Calculated properties

triclinic Li$_3$Ti$_2$V$_3$O$_{10}$ (space group P$\bar{1}$); r2SCAN+U; density: 3.89 g cm⁻³; formation energy with respect to competing phases: 50 meV atom⁻¹
orthorhombic Sr$_4$AuZn$_3$ (space group Pmm2); r2SCAN, harmonic; highest frequency in the r²SCAN phonon dispersion: 151 cm⁻¹; lowest wavenumber of the cell-doubling phonons calculated with r2SCAN (negative if imaginary): 22 cm⁻¹; edge wavenumber ratio ν$_{high}$/ν$_{low}$ for the first gap in the r2SCAN lattice vibration spectrum (1 in the absence of a gap): 1; RMS displacement of Zn along one axis at 0 K (r2SCAN): 0.0544 Å; mean vibration frequency of zinc atoms with the r²SCAN meta-GGA: 101 cm⁻¹; ⟨F⟩_Zn (r²SCAN): 43 N/m